formula  system  functional  remark  result
(3-aminopropyl)triethoxysilane adsorbed on bare RuO2(110)  coverage 0.85 per nm², intact  r²SCAN+rVV10  the slab's magnetism is unchecked; the slab's magnetism is probably much exaggerated; at best metastable, as a reacted form is lower in r2SCAN+rVV10  largest change in d(C–O) from the free to the adsorbed molecule 0.048 Å; largest change in d(C–N) from the free to the adsorbed molecule 0.024 Å
AlMe2(OiPr) adsorbed on bare Mo(110)  adsorbed without dissociation, 0.89/nm²  r²SCAN+rVV10  at best metastable, as a reacted form is lower in r2SCAN+rVV10  largest change in d(C–O) from the free to the adsorbed molecule 0.046 Å